We ran r2SCAN meta-GGA on orthorhombic LaFeO₃ [Imma] and found that its magnetization M is 1.0 Bohr magnetons per atom. In experiments on LaFeO3 (orthorhombic perovskite, Pnma), the saturation moment per atom is 0.0088 μB (single crystal, in a saturating field, weak ferromagnetic moment of canted antiferromagnet).
We ran PET-OMat-S (machine-learned potential) on Cs2Mg2CuAgSe4 [C2/m] and found that its heat of formation is -1.0 eV atom⁻¹.
We ran r2SCAN meta-GGA on SrMgSn3 [I-4m2] (remark: without LO-TO splitting) and found that its maximum zone-center phonon frequency (no LO-TO splitting) is 186 cm-1.
When tetragonal Rb₂TlPO₄ [I-42m] is calculated with HSE06 hybrid DFT, the calculated direct band gap is 4.452 eV.
When orthorhombic Al₄N₃As [Pmm2] is calculated with r2SCAN meta-GGA, the lattice parameter along the a axis is 3.243 Å, the unit-cell parameter b is 6.824 Å, the c lattice constant is 4.572 Å, the ρ is 3.691 g/cm3 and the average nearest-neighbor distance ⟨dNN⟩ is 1.974 Å.
We ran r²SCAN+D3(BJ)-ATM on LuZnPO [R-3m] and found that its heat of formation is -2.1 eV atom⁻¹.
When trigonal HfV₃Ga₂C₂ [P3m1] is calculated with PET-OMat-S (machine-learned potential) (remark: without LO-TO splitting), the maximum zone-center phonon frequency (no LO-TO splitting) is 653 cm-1.
When Mn2FeIn [F-43m] is calculated with MS-B86bl (remark: not the ground state), the density of states within about 0.2 eV of the Fermi energy is 1.153 states/eV per atom, the Fermi velocity averaged over the Fermi surface is 2.641 10⁵ m/s, the spin polarization P close to the Fermi level is -68.52 % and the maximum atom-resolved spin moment is 3.717 μB.
When tetragonal Co₂WSi₃ [P-4m2] is calculated with HSE06 hybrid DFT, the Debye temperature from elastic constants is 531.7 K.
When tetragonal GdCuMnGe₂ [I-4m2] (-2.4% biaxial strain in the (100) plane) is calculated with DFT (PBEsol), the magnetization M is 2.0 Bohr magnetons per atom.
We ran HISS on orthorhombic Cd₃S₂Te [Imm2] and found that its calculated electronic band gap is 1.8 eV.
When VAl3 [Pm-3m] (at 12 GPa) is calculated with HSE06 hybrid DFT, the density of states within about 0.2 eV of the Fermi energy is 0.412 states/eV per atom and the Fermi velocity averaged over the Fermi surface is 5.518 10⁵ m/s.